TiCoGe (space group Pnma), (100) surface, 6.1 Å film by DFT-LDA (remark: doubtful: it includes the strain energy of another functional's geometry) → surface formation energy 2.42 J m-2
In2Te, (110) thin film, approx. thickness 12 Å, Ag instead of the outermost In by DFT (PBEsol) (remark: doubtful) → WF 4.37 eV
SnLa6Sb (space group P4/mmm), neutral missing Sn atom, 32-atom supercell by r²SCAN+SOC → average DOS within approximately ±0.4 eV of the Fermi level 1.196 states/eV per atom
Fe3Tl2S4 (space group Ibam), Zn dopant on a Tl site, with 12.5% zinc by SCAN+rVV10 → average DOS within approximately ±0.4 eV of the Fermi level 0.652 states/eV per atom
CdI2 (space group R-3m) by HISS → average electron effective mass 0.57 mₑ
Ti6BSb2 (space group P-62m), Mo dopant on a Ti site (14-fold site), sublattice concentration 1/18 by DFT-LDA → average DOS within approximately ±0.4 eV of the Fermi level 0.822 states/eV per atom
Zn3CaGe2 (100) surface (space group C2/m), film thickness 14.4 Å by r²SCAN+rVV10 → surface formation energy 1.09 J m-2
SnTi2 (001) surface (space group I4/mmm), film thickness 9.0 Å by vdW-DF2 → average DOS within approximately ±0.2 eV of the Fermi level 2.244 states/eV per atom
Al3CoLa3Si2 (space group P-62m) by r²SCAN+rVV10 → mean atomic volume 21.4 A^3/atom
SnRhLa (10-10) surface (space group P-62m), film thickness 12.8 Å by HSE06 hybrid DFT → average DOS within approximately ±0.2 eV of the Fermi level 0.520 states/eV per atom
ordered Rb0.5Li0.5HCl2 (space group I222) by AM05 → ΔH_f -1.19 eV/atom
W2NbVO10 (space group P4mm), neutral missing O atom (next to 1 V), 28-atom supercell by r²SCAN+D3(BJ) → net μ_spin per cell 2 Bohr magnetons, maximum atom-resolved spin moment 1.501 Bohr magnetons
CuAgW (110) surface (space group I4mm), film thickness 13.5 Å by HSE12 → average DOS within approximately ±0.2 eV of the Fermi level 0.433 states/eV per atom
galena (PbS) (space group Fm-3m), Er substituting for Pb, 1 in 16 by mTASK → net μ_spin per cell 2 Bohr magnetons, maximum atom-resolved spin moment 2.521 Bohr magnetons
YMoN3 (space group C2/c), (001) surface, 11.5 Å film by DFT (PBEsol) → surface formation energy 1.47 J m-2
Ni8PdPtFe2 (space group P4/mmm), neutral missing Pd atom, 48-atom supercell by DFT (PBEsol) → average DOS within approximately ±0.4 eV of the Fermi level 1.054 states/eV per atom, near-E_F spin polarization -47.31 %, net μ_spin per cell 45.16 Bohr magnetons, maximum atom-resolved spin moment 2.878 Bohr magnetons